Simulation summary

| crystal | symmetry | case | theory | remark | result |
|---|---|---|---|---|---|
| amorphous phase of InGaZnO4 (270 K/ps quench) | - | O atom (bonded to 1 In, 1 Ga and 2 Zn; 3.58 Å from the defect) at an O vacancy (charge 0; the missing O was bonded to 1 In, 1 Ga and 2 Zn; nearest metals Ga at 1.7 Å, In at 1.8 Å, Zn at 2.5 Å, Zn at 2.6 Å and Ga at 3.4 Å) | r2SCAN | not checked against measurements; a learned potential made the glass; with the core hole its sign may differ | initial-state O 1s binding energy relative to the average for oxygen in the defect-free film 0.38 eV; ΔE_B(O 1s, initial state) with respect to the same site in the defect-free cell 0.10 eV |
| F-terminated α-quartz SiO2(0001) (9.7 F/nm²) | - | etch step (*O)SiF3 + HF(g) → *OH + SiF4(g) (HF breaking the last Si-O back bond; once the site has reacted with 1 HF), 1.44 nm² supercell | r²SCAN+rVV10 | not checked against measurements | E_ads = E(surface + reactant) − E(surface) − E(reactant) -0.32 eV; ΣE(isolated products) − ΣE(isolated reactants) -0.09 eV; energy of reaction from infinitely separated reactants to surface-bound products prior to desorption -0.56 eV; desorption energy of the gas-phase product 0.47 eV |
| NH2/H-terminated AlN(10-10) (one NH2 on each surface Al, one H on each surface N) | - | band of the antisymmetric Al-N stretch of NH bonded to three Al (mixed with the skeletal bend at NH bonded to three Al; one mode per cell) at the reacting site after the step N-H* + Hf(NEtMe)4 → N-Hf(NEtMe)3* + HNEtMe, 0.9 nm² supercell | r²SCAN+rVV10 | noisy force constants; the product may have lower forms | Cartesian force constant of the bonded pair projected onto the bond axis 9.6 eV/Å²; weight of the assigned motion in the band 47 % |
| Ru(cyclo[CCHCHCHCH]) on the Ru(10-11) surface | - | - | rev-vdW-DF2 | - | net Bader charge of the adsorbate -0.42 e; ΔWF on adsorption, 0.93 nm² per adsorbate -0.83 eV; ω_max of the adsorbate (harmonic) 3120 cm^-1 |
| Mo(acac)3/HCOOH thermal ALD process for Mo on Mo(110) | - | doses: 10 Pa for 2 s then 100 Pa for 10 s, with 5 s purges, acac: acetylacetonate | a mean-field microkinetic model on optB88-vdW//rev-vdW-DF2 (worse than guessing on published processes) | this model missed its lab check; the precursor already loosens a ligand as it lands; the model has no sink for the precursor's carbon, so any that stays limits growth; saturation is unsure, as dense layers rebuild the surface; no growth of Mo, with solid C favoured; that may be false, as this functional puts deposition too far uphill | net Mo loading per cycle at T = 100 °C 0.00 atoms/nm² |
| clean TiC(100) surface with an adsorbed Ru_2 cluster | - | energetically best arrangement flat on the substrate | r²SCAN+rVV10 | - | minimum Ru–Ru distance within the cluster 2.60 Å; shortest bond length to surface C 1.96 Å; Σq_Bader over the cluster atoms 0.14 e; Hirshfeld-partitioned net spin moment on the supported cluster 0.1 Bohr magnetons; E_adh (vs. isolated cluster at its as-adsorbed geometry, positive if bound) 7.24 eV |
| B + Se system (two neutral atoms in free space) | - | lowest electronic state found, head-on collision, vs. center-of-mass energy | scalar-relativistic CCSD(T) | not checked against measurements | closest-approach distance at 1 eV 1.333 Å; closest-approach distance at 3 eV 1.287 Å; closest-approach distance at 10 eV 1.178 Å; closest-approach distance at 30 eV 1.008 Å; closest-approach distance at 100 eV 0.757 Å; closest-approach distance at 300 eV 0.540 Å |
| NH3 overlayer on tetragonal MoSi2(112) with Si termination | - | 1.24 nm² surface supercell | RPBE//rev-vdW-DF2 | not checked against measurements | average adsorption energy per adsorbate at a coverage of 0.8 nm⁻² (negative if bound) -0.59 eV; average adsorption energy per adsorbate at a coverage of 3.2 nm⁻² (negative if bound) -0.26 eV; average adsorption energy per adsorbate at a coverage of 4.8 nm⁻² (negative if bound) -0.11 eV |
| unsupported 6-cation-layer (100) slab cleaved from ferroelectric o-HfO2 (Pca21) | - | polar axis: c, biaxial strain: -1.5%, adsorbates: none | r²SCAN+rVV10 | not checked against measurements | mean d(M–O_2c) at the surface 2.00 Å; avg. Bader charge of surface O (CN = 2) -1.26 e; mean d(M–O_3c) at the surface 2.05 Å; avg. Bader charge of surface O (CN = 3) -1.29 e; mean d(M–O_4c) at the surface 2.20 Å; avg. Bader charge of surface O (CN = 4) -1.33 e |
| the gas-phase dissociative ionization e⁻ + CHF2CH2 → C2H3F + F⁺ + 2 e⁻ | - | parent molecule: 2,2-difluoroethyl radical | r²SCAN-D4//ωB97X-D3(BJ) | not checked against measurements | E_th (thermochemical, 0 K) 20.03 eV |
| Al3Zr | I4/mmm | interstitial Zr, D023 structure | r²SCAN + defect scattering theory | not checked against measurements; another form may be the real one | Tr(Δρ_0)/(3c) (c → 0) 17.8 μΩ cm per at.%; Δρ_0,a/c in the dilute limit 11.6 μΩ cm per at.%; Δρ_0,c per at.% in the dilute limit 30.1 μΩ cm per at.% |
| the gas-phase reaction Zr(NMe2)(OiPr)3 → Zr(NMe2)(OiPr)2 + OiPr | - | - | ωB97M(2)//PBE0-D3(BJ) | not checked against measurements | bond dissociation energy at 298 K (as an enthalpy) 480.4 kJ/mol |
| TiSi2 | Fddd | substrate-free layer, 1.49 nm thick, parallel to the (001) plane, 7-atomic-layer slab, axes chosen so that a < b < c | RPBE on rescaled r²SCAN geometries | - | DOS at E_F 0.452 states/(eV atom) |
| CH3CH2CH2CH3 on Co/Si-terminated CoSi(100) | - | - | detailed balance with unit sticking on rev-vdW-DF2 | this method missed its lab check on binding energies | log10 k_des (s⁻¹) at 200 °C 10.1; log10 k_des (s⁻¹) at 300 °C 11.0; log10 k_des (s⁻¹) at 400 °C 11.7 |
| Cl-terminated Si(100)-(2×1), one Cl per surface dimer atom | - | reaction Cl* + SiH4 → H* + SiH3Cl, surface cell area 1.18 nm², p = 10 Pa | transition-state theory on optB88-vdW//r²SCAN+rVV10 | r2SCAN+rVV10 missed its lab check on sticking probabilities | Arrhenius activation energy at 250 °C, relative to the adsorbed state 1.52 eV; log10 of the rate constant from the adsorbed state in s⁻¹ at 250 °C -4.2; log10(k_rev/s⁻¹) at 250 °C 0.2; decadic logarithm of the reaction probability per incident molecule at 250 °C -16.4 |
| bcc tungsten (110) junction containing 12.3 boron atoms per square nanometre at the interface | - | bottom-to-top order, close-packed directions parallel | r2SCAN | an idealized interface | areal Bader charge density of the B -11.1 e/nm² |
| gas-phase dissociative ionization e⁻ + Ru(tBu-dad) → Ru⁺ + tBu-dad + 2 e⁻ | - | tBu-dad: 1,4-di-tert-butyl-1,4-diazabutadiene | r²SCAN-D4//ωB97X-D3(BJ) | not checked against measurements; a ground state's spin is unsure; an atom's spin-orbit lowering may be too small | E_th (thermochemical, 0 K) 10.28 eV |
| β-Si3N4 | - | substitutional Rh impurity at the Si site, M_tot = 1 μ_B at q = -2, M_tot = 0 μ_B at q = -3, metastable state at q = -2 | HSE06 | one charge is never the lowest (negative U); the spin is unsure; a lower electronic state was found; one vibration describes it poorly; such values missed their lab check | S_HR in charge state -2, from the geometry of charge state -3 49; effective phonon frequency ħΩ for charge state -2 in the -2/-3 configuration coordinate diagram 34 meV; S_HR in charge state -3, from the geometry of charge state -2 27; effective phonon frequency ħΩ for charge state -3 in the -2/-3 configuration coordinate diagram 42 meV |
| the gas-phase reaction Fe(dmp)2 → Fe(dmp) + dmp | - | dmp: 3-dimethylaminopropyl | a collision-limit estimate on ωB97M-V//PBE0-D3(BJ) | not checked against measurements; a ground state's spin is unsure; spin-contaminated | log10 k_∞ (s⁻¹), upper bound, 200 °C -14.7; log10 k_∞ (s⁻¹), upper bound, 300 °C -8.3; log10 k_∞ (s⁻¹), upper bound, 400 °C -3.9 |
| S + Hg system (two neutral atoms in free space) | - | positive sign corresponds to δ+ on Hg, lowest electronic state obtained | scalar-relativistic r²SCAN | - | electric dipole moment at an internuclear distance of 0.7 Å -1.77 D; electric dipole moment at an internuclear distance of 0.8 Å -1.30 D; electric dipole moment at an internuclear distance of 0.9 Å 0.21 D; electric dipole moment at an internuclear distance of 1 Å 0.93 D; electric dipole moment at an internuclear distance of 1.1 Å 1.35 D; electric dipole moment at an internuclear distance of 1.2 Å 1.65 D |
| reactant complex of the gas-phase reaction Al(CH3CH(CH3)O)(CH3)2 + SiH(NH2)3 → AlH(CH3CH(CH3)O)(CH3) + Si(CH3)(NH2)3 | - | singlet; second reactant: a molecular model of a hydride on nitride; surface modeled: silicon nitride | ωB97X-D3(BJ) | - | silicon–carbon distance for the bond that the reaction forms 4.12 Å; Si-C Mayer bond order (bond formed by the reaction) 0.00 |
| gaseous VO2 | - | name: vanadium dioxide | CCSD(T)//ωB97X-D3(BJ) | not checked against measurements; not a one-electron transition, so may not be a spectrum's first strong band | EA (vertical) 1.79 eV; negative-ion vertical detachment energy 1.99 eV |
| CaSi | Cmcm | Ca antisite on the Si site | RPBE + defect scattering theory | not checked against measurements | Tr(Δρ_0)/(3c) (c → 0) 74.5 μΩ cm per at.% |
| otherwise clean In0.25Ga0.75N(10-10) surface | - | reaction CH3* + H* → CH4(g) (recombinative desorption) at two bonded surface atoms (Ga-CH3 and N-H), surface cell area 1.39 nm² | HSE06-D3(BJ)//r²SCAN+rVV10 | r2SCAN+rVV10 missed its lab check on barriers; one random arrangement of the alloy | forward activation energy 2.41 eV; reverse activation energy from the adsorbed products 1.02 eV |
| Ir(111), with a quarter layer of O in fcc hollows (2×2) | - | surface Ir atom (bonded to 9 Ir, and to Cl of the adsorbate; 1.2 Å below the adsorbate-free surface's top heavy atom; one of 3 alike) beside reacted TaCl5 (split into Cl4Ta (on Ir and O) and Cl (on Ir)), coverage 0.98 per nm² | r²SCAN ΔSCF on r²SCAN+rVV10 geometries | its lab check passed, but had no case like this; other products may be lower | Ir 4f7/2 core-level binding energy relative to E_F (calibrated against one experimental peak) 60.52 eV; Ir 4f7/2 relative binding energy (substrate line set to zero) -0.29 eV; initial-state contribution to the Ir 4f7/2 core-level shift relative to the substrate peak -0.34 eV; screening component of the substrate-referenced iridium 4f7/2 binding-energy shift 0.05 eV |
| amorphous Ga2O3 (a-Ga2O3) | - | O atom (bonded to 3 Ga; 2.49 Å from the defect) at interstitial H (charge -1; as H on metal; nearest metals Ga at 1.6 Å, Ga at 2.1 Å, Ga at 2.8 Å, Ga at 2.8 Å and Ga at 3.5 Å) | HSE06 on r²SCAN geometries | such values missed their lab check; a learned potential made the glass; usually not the lowest form at this charge | ¹⁷O quadrupole coupling constant (C_Q) 6.59 MHz |
| reaction SiI* → I* + Si* on Ru/Si-terminated CsCl-type RuSi(110) | - | - | r²SCAN+rVV10//rev-vdW-DF2 | not checked against measurements | reaction energy relative to isolated adsorbed species, without coadsorbate interactions 0.01 eV |
| gaseous AsH2(OMe) | - | name: methoxyarsine | PBE0-D3(BJ)//ωB97X-D3(BJ) | not checked against measurements; the ion is at best metastable | EA_adiab -0.29 eV; negative-ion vertical detachment energy 0.73 eV |
| RuI(CO)2 + I channel of gas-phase RuI2(CO)2 dissociation | - | - | r²SCAN-D4//ωB97X-D3(BJ) | not checked against measurements | bond dissociation energy at 0 K 2.23 eV |
| 4H-SiC | P63mc | Ga on C's site, 4H polytype, hexagonal (h) C site, charge -1 | PBEsol | - | Ga self-force constant along the softest principal axis 22.8 eV/Å²; intermediate principal value of the onsite force-constant tensor Φ_ii of the gallium atom 24.1 eV/Å²; maximum principal value of the onsite force-constant tensor Φ_ii of the gallium atom 24.1 eV/Å² |
| clean Cu(111) | - | reaction Hf(NO3)4 → HfN4O12* (with its ring open) at a full inhibitor layer of butanethiol (bound by BuSH → C4H9S* + ½ H2; 6.1 per nm²), less one molecule per cell,, 1.48 nm² surface unit cell | r²SCAN+rVV10 | not checked against measurements; from a constrained structure, not a true saddle; the inhibitors move aside, over an unknown barrier; the top may be a constrained point on the way into the layer | apparent barrier (transition state vs. separated reactants) 0.72 eV |
| zinc-blende InP | F-43m | Ni interstitial defect, electrically neutral, 1x10^20 defects/cc | HSE06 (partly with r²SCAN force constants) + T-matrix and Boltzmann transport | the same calculation in r2SCAN missed its lab check; rough, as an atom is too loosely held to be harmonic | lattice thermal conductivity κ_L at 200 K 30.3 W/m·K; lattice thermal conductivity κ_L at 400 K 17.3 W/m·K; lattice thermal conductivity κ_L at 600 K 12.4 W/m·K |